Computed values

crystal; symmetry; system; theory; remark; result
a-In–Ga–Zn–O with cation ratio In:Ga:Zn = 10:1:1; -; "O atom (bonded to 3 In and 1 Ga; 3.67 Å from the defect) at two interstitial H from a split H2 (charge 0; as one H on metal and a hydroxyl; the metals nearest to either H are In at 1.9 Å, In at 2.0 Å, In at 2.5 Å, In at 2.6 Å and In at 2.7 Å)"; DFT-r2SCAN; "such values missed their lab check; a learned potential made the glass"; "quadrupole coupling C_Q of ¹⁷O -2.01 MHz; field-gradient asymmetry η 0.65"
reaction in water in which H2O2, acting with HCl, oxidizes the Ge–Si bond of GeH(SiH3)(OH)-SiH3 (a molecular model of SiGe); -; 3 extra waters included explicitly, relative to the preassociated etchant at 1 M, multistep oxidation path; r2SCAN-D4/SMD//B3LYP-D4; "this method missed its lab check; the change with temperature is unreliable; ωB97M-V's barriers for Ge and SiGe are far above those from measured etch rates"; log10 of the Eyring rate per bond in s⁻¹ (80 °C, 1 mol/L of preassociated etchant) 0.1
indium gallium oxide (amorphous, 1 In per 5 Ga); -; "Ga atom (bonded to 5 O; to 4 O without the defect; 3.16 Å from the defect) at an O vacancy with two H 4.0 and 5.8 Å away (charge +2; as one H on metal and a hydroxyl; the missing O was bonded to 3 Ga; the metals nearest to the vacant site are Ga at 2.1 Å, Ga at 2.2 Å, Ga at 2.6 Å, Ga at 2.8 Å and Ga at 3.0 Å)"; LAK on r2SCAN geometries; "such values missed their lab check; a learned potential made the glass; includes a lasting rearrangement of the glass"; quadrupole coupling C_Q of ⁷¹Ga -21.8 MHz
substitutional S on the O site near the interface of amorphous HfO2 on monolayer MoS2; -; 6.0 Å from interface 1 in a-HfO2, coordinated by 3 Hf; TASK; "one site in one model; shallow levels aren't counted"; "stable charge with the Fermi level at the VBM of monolayer MoS2 2 e; stable charge with the Fermi level at the CBM of monolayer MoS2 0.00 e"
indium gallium oxide (amorphous, 3 In per 1 Ga); -; "O atom (of a hydroxyl; neighbours Ga at 1.99 Å (which has 6 O), In at 2.13 Å (4 O); H at 0.987 Å; 0.99 Å from the defect) at interstitial H (charge -1; as a hydroxyl; nearest metals Ga at 2.7 Å, Ga at 2.7 Å, In at 2.8 Å, In at 2.8 Å and Ga at 3.2 Å)"; LAK ΔSCF on r2SCAN geometries; "a learned potential made the glass; metals trap two of the electrons, and in HSE06 such forms are almost never as stable as charge +1; includes a lasting rearrangement of the glass; without the cell's charged background, about 0.2 eV higher per unit of positive charge"; core-level O 1s binding-energy shift (relative to its element's mean in the defect-free film) 0.40 eV
gaseous LaMe2(OH); -; name: hydroxodimethyllanthanum; G0W0@ωB97X-D3(BJ)//ωB97X-D3(BJ); not checked against measurements; "binding energy of occupied level 1 (counted from the highest, with levels of like energy grouped) 8.1 eV; binding energy of occupied level 2 (counted from the highest, with levels of like energy grouped) 8.2 eV; binding energy of occupied level 3 (counted from the highest, with levels of like energy grouped) 10.8 eV; binding energy of occupied level 4 (counted from the highest, with levels of like energy grouped) 12.7 eV; binding energy of occupied level 5 (counted from the highest, with levels of like energy grouped) 14.8 eV; binding energy of occupied level 6 (counted from the highest, with levels of like energy grouped) 20.3 eV"
GaN (wurtzite), Ca content 25% and Nb content 12.5% of cation sites; -; zero stress, one Ga30Ca12Nb6N48 special quasirandom structure (SQS), single-domain; DFT-HSE06; "not checked against measurements; functionals disagree widely"; piezoelectric constant e33 -0.12 C/m²
β-Si3N4(0001) termination carrying 6.0 OH + 6.0 NH per nm²; -; "Ti atom (in C8H25N4Ti; bonded to 4 N, and to O of the surface) of reacted Ti(NMe2)4 (turned into C8H25N4Ti (with H from the slab, on O)), surface coverage 0.67 nm⁻²"; HSE06 ΔSCF on r2SCAN+rVV10 geometries; "not checked against measurements; the surface is metastable, as it has a lower form; other products may be lower; less sure for a transition metal in a compound"; core-level Ti 2p3/2 binding-energy shift (relative to Ti bonded to 4 N in gaseous Ti(NMe2)4) 0.67 eV
monoclinic HfO2; No. 14; W–vacancy defect pair (W_Hf–V_O), 3-coordinate O site, mean O–Hf bond length 2.08 Å, spin-only moments 2 μB (charge 0) and 3 μB (charge -1), charge 0 in a higher-lying local minimum; DD-r2SCAN + one-dimensional multiphonon theory with HSE06 coupling; such values missed their lab check badly, and real capture can be far faster; direct multiphonon capture cross-section at 300 K (electron capture at charge 0) 3.7e-16 cm²
the reaction Si3H8* → SiH3SiH2SiH2* + H* on Ni/Si-terminated NiSi(111) precovered with 2.6 PF3 per nm²; -; 1.16 nm² cell; RPBE//rev-vdW-DF2; -; "reverse activation barrier from the separately adsorbed products 1.60 eV; energy of the transition state less that on the clean surface, both relative to the gas 0.77 eV"
a-In–Ga–Zn–O with cation ratio In:Ga:Zn = 5:1:6; -; "In atom (bonded to 5 O; to 6 O without the defect; 3.39 Å from the defect) at interstitial H (charge +1; as a hydroxyl; nearest metals In at 2.6 Å, Zn at 2.7 Å, In at 2.8 Å, In at 2.8 Å and Ga at 2.9 Å)"; DFT-r2SCAN; "such values missed their lab check, which had only other elements; a learned potential made the glass"; "quadrupole coupling C_Q of ¹¹⁵In 213 MHz; field-gradient asymmetry η 0.66"
an extra Ni atom in amorphous GeSe; -; mean over cells' lowest sites; PBEsol on r2SCAN geometries; "not checked against measurements; a learned potential made the glass; charge or spin leaves the guest in some cells; inside a band"; transition level above valence band (+3/+2) -0.30 eV